Simulation summary

| Compound | Symmetry | System | Theory | Result |
|---|---|---|---|---|
| SbB5N6 | R32, rhombohedral | at the lattice parameters of AlB5N6 | GFN1-xTB (tight binding) | density of states within about 0.4 eV of the Fermi energy 0.426 states/eV per atom |
| Ta2NbCo9 | P-3m1, trigonal | P = 7.5 GPa | r²SCAN | density of states within about 0.4 eV of the Fermi energy 0.805 states/eV per atom |
| Ti7CN6 | R-3m, rhombohedral | under uniaxial strain of -3.6% in the [1-100] direction, other dimensions fixed | PBEsol | density of states within about 0.4 eV of the Fermi energy 0.358 states/eV per atom; elastic strain energy 22.81 meV per atom; uniaxial stress σ (positive in tension) -22.43 GPa |
| cubic CoSe2 | Pa-3 | - | PBEsol | density of states within about 0.4 eV of the Fermi energy 0.721 states/eV per atom |